DFT results

Calculations on the (112̄0) facet of hexagonal LiCl (lithium chloride) (space group P6₃mc) (13.7 Å thick) with r2SCAN yield a CBM depth below vacuum of 1.37 eV.